Computed values

compound, symmetry, case, method, remark, result
ZrHfS3Te, "P-3m1, No. 164", "neutral sulfur vacancy (VS) (site 2 of 3), 36-atom supercell", r²SCAN+D3(BJ), -, electronic density of states near the Fermi level (within about 0.4 eV) 0.360 states/eV per atom
GaAl15Co4Rh4Ir8, "R3m, No. 160", -, HISS, -, electronic density of states near the Fermi level (within about 0.4 eV) 0.245 states/eV per atom
Ga4InAs3Sb2, "R3m, No. 160", "germanium at the gallium position (GeGa) (next to 3 As and 1 Sb), substituted fraction x = 1/12", PBEsol, doubtful: it relaxed to a cell whose proportions differ from the given one's by over 8%, electronic density of states near the Fermi level (within about 0.4 eV) 0.112 states/eV per atom
YRuIrSi2, I-4m2, "neutral Ru vacancy, 25-atom cell", HSE06, -, electronic density of states near the Fermi level (within about 0.4 eV) 0.304 states/eV per atom
Mo2ZrN3, "P6_3/mcm, No. 193", "ruthenium at the molybdenum position (RuMo), substituted fraction x = 1/12", r²SCAN, -, electronic density of states near the Fermi level (within about 0.4 eV) 0.462 states/eV per atom
CrB-type ScSi, -, "tantalum at the scandium position (TaSc), substituted fraction x = 1/14", PBEsol, -, electronic density of states near the Fermi level (within about 0.4 eV) 0.512 states/eV per atom
Sn2CdAg2Au4, "Cm, No. 8", -, BEEF-vdW, -, electronic density of states near the Fermi level (within about 0.4 eV) 0.331 states/eV per atom
HfTiInN, P-3m1, "Fe substituting for Ti, 1 in 8", r²SCAN, -, electronic density of states near the Fermi level (within about 0.4 eV) 0.390 states/eV per atom; spin polarization ratio near the Fermi energy -3.08 %; total spin moment per cell 2.99 μB; largest single-site spin moment (m_max) 2.890 μB
Al4V5, "I4/mmm, No. 139", "titanium at the vanadium position (Ti_V) (next to 6 Al and 6 V), substituted fraction x = 1/15", vdW-DF3-opt1, -, electronic density of states near the Fermi level (within about 0.4 eV) 0.736 states/eV per atom
D022 Al3Ta, -, "zirconium at the tantalum position (ZrTa), substituted fraction x = 1/9", r²SCAN+SOC, -, electronic density of states near the Fermi level (within about 0.4 eV) 0.186 states/eV per atom
AlAgAu4Mg2, "R-3m, No. 166", "neutral magnesium on the aluminum site (MgAl), 32-atom supercell", r²SCAN, -, electronic density of states near the Fermi level (within about 0.4 eV) 0.244 states/eV per atom
PbNbO3, Pm-3m, "neutral Pb vacancy, 40-atom cell", OFR2, -, electronic density of states near the Fermi level (within about 0.4 eV) 0.328 states/eV per atom
C14 Laves phase V2Ta, -, "neutral tantalum vacancy (Vac_Ta), 36-atom supercell", r²SCAN, -, electronic density of states near the Fermi level (within about 0.4 eV) 1.068 states/eV per atom
Cu3Pd4Pt, "Pmma, No. 51", "neutral platinum vacancy (VPt), 32-atom supercell", optB88-vdW, -, electronic density of states near the Fermi level (within about 0.4 eV) 0.958 states/eV per atom
AlIrO4, "Cmmm, No. 65", -, r²SCAN, -, electronic density of states near the Fermi level (within about 0.4 eV) 0.431 states/eV per atom; Hill-averaged shear modulus GH 126.6 GPa; VRH Young's modulus 325.1 GPa; polycrystalline Poisson's ratio ν (Hill average) 0.284; longitudinal sound velocity vl (polycrystalline) 7.254 km/s; polycrystalline transverse sound velocity 3.984 km/s
NbWIrO9, P3, -, SCAN+rVV10, -, electronic density of states near the Fermi level (within about 0.4 eV) 0.322 states/eV per atom